HSE06 run on Sc4SiGeO10 (I-4m2) (remark: doubtful: it includes the strain energy of another functional's geometry) finished: ΔH_mix relative to Sc₂SiO₅ (I41/amd) and Sc₂GeO₅ (I41/amd) = 2.923 meV atom⁻¹